Computed values

Formula	Space group	Case	Theory	Remark	Result
cubic MgIn3	Pm-3m	-	PBEsol	-	bulk modulus K 48 GPa
SnZrTe4	-	2D form, in-plane εxx = εyy = +3%	PBEsol	-	DOS within ~0.2 eV of EF 0.414 states/eV per atom
hexagonal WReS2Te2	P-6m2	lattice parameters set to VReS2Te2 values	r²SCAN+rVV10	-	calculated Eg 0.0 eV
TiRu	Pm-3m	at 3 GPa	PBEsol	-	DOS within ~0.2 eV of EF 0.258 states/eV per atom; mean carrier speed at the Fermi energy 7.150 10⁵ m/s
Ga2PAs	Cm	-1% biaxial strain in the (100) plane	LDA	doubtful	conduction-band effective mass 0.07 m_e
orthorhombic Al3P2As	Pmm2	[001]–[100] shear strain: +2.4%	HSE06@PBE	-	calculated Eg 1.9 eV
monoclinic Ga5InN6	P2/m	-	MACE-MPA-0 (machine-learned potential)	-	atomic volume 11 Å^3/atom
Ge2SSe3	-	2D form, lattice parameters set to Sn2SSe3 values	PBE+SOC	doubtful	EA 6.0 eV